Simulation summary

| Crystal | Symmetry | Functional | Remark | ΔH_mix relative to BaN6 (Fddd) and MgN6 (Fddd) [meV/atom] |
|---|---|---|---|---|
| BaMgN12 | F222 | GGA-PBEsol | doubtful: the cell and its end members may not have kept one structure | 36.88 |